Formula  Space group  System  Theory  Remark  Result
SrCoAsO$_6$  P312  -  r2SCAN+rVV10  -  largest spin moment on one atom 1.333 μB
NiSe$_2$V$_2$O$_{10}$  P$\bar{1}$  -  PBEsol  -  largest spin moment on one atom 1.479 μB
Cs$_2$Rh$_2$NiS$_4$(110) surface  Fmmm  7.6 Å thin film  HSE03  -  largest spin moment on one atom 0.573 μB
CoOsF$_6$  R$\bar{3}$  -  vdW-DF2  -  largest spin moment on one atom 2.511 μB
NaH3O2  Pbca  neutral H vacancy (site 3 of 3), 48-atom cell  LC-ωPBE  doubtful: differences from other cells or methods may come from unequal k-meshes, smearings or other settings  largest spin moment on one atom 0.319 μB
Co$_4$ZnGa$_3$(11$\bar{2}$0) surface  R$\bar{3}$m  6.0 Å thin film  HSE06  -  largest spin moment on one atom 1.798 μB
SrVZnF$_6$(11$\bar{2}$0) surface  P312  5.4 Å thin film  vdW-DF-cx  -  largest spin moment on one atom 2.756 μB
BaV$_3$O$_8$  R$\bar{3}$  -  HSEsol  -  largest spin moment on one atom 0.822 μB
NbVW2O10  C2  -  HSE06  -  largest spin moment on one atom 1.479 μB
ScInAl$_2$N$_4$  P3m1  neutral In vacancy defect, 32-atom supercell  r²SCAN  doubtful  largest spin moment on one atom 0.509 μB
Ca$_2$MnTaO$_6$  P2$_1$/m  -  r²SCAN  -  largest spin moment on one atom 3.721 μB
Ir$_2$InO$_6$  P$\bar{3}$1m  -  HISS  doubtful: the cell's symmetry or starting geometry may have kept it from a lower structure  largest spin moment on one atom 0.844 μB
BaMnF$_6$  R$\bar{3}$m  -  LDA  -  largest spin moment on one atom 2.652 μB; magnetocrystalline anisotropy (positive for an easy axis) -0.012 meV/atom; magnetocrystalline anisotropy per volume (positive for an easy axis) -0.139 MJ/m³; orbital moment of the most magnetic element -0.014 μB
CsVMo$_2$O$_8$  -  (10-10) film, approximately 15 Å thick, with W on the outermost Mo sites  r²SCAN  -  largest spin moment on one atom 1.506 μB
PtNiF$_2$(11$\bar{2}$0) surface  R$\bar{3}$m  8.4 Å thin film  HSE12  -  largest spin moment on one atom 1.798 μB
LiFeSi$_2$O$_6$ pyroxene(001) surface  C2/c  9.9 Å thin film  HLE16  not the ground state  largest spin moment on one atom 3.985 μB